Crystal, System, Theory, Remark, Result
amorphous In-Ga-Zn oxide (In:Ga:Zn = 3:1:2), "In atom (bonded to 6 O; 2.65 Å from the defect) at interstitial H (charge +1; as a hydroxyl; nearest metals In at 2.6 Å, In at 2.7 Å, Ga at 2.9 Å, In at 3.0 Å and Ga at 3.1 Å)", r²SCAN, "such values missed their lab check, which had only other elements; a learned potential made the glass", nuclear quadrupole interaction constant C_Q(¹¹⁵In) -95 MHz; quadrupole asymmetry parameter η 0.39
"a-InGaZnO4 (low density, 5.53 g/cc)", "In atom (bonded to 5 O and 1 H; to 6 O without the defect; 1.92 Å from the defect) at an O vacancy holding two H (charge 0; as two H on metals; the missing O was bonded to 2 In and 1 Zn; nearest metals In at 2.0 Å, Zn at 2.1 Å, In at 2.1 Å, Zn at 3.6 Å and Zn at 3.6 Å)", HSE06 on r2SCAN geometries, "such values missed their lab check, which had only other elements; a learned potential made the glass", nuclear quadrupole interaction constant C_Q(¹¹⁵In) -130 MHz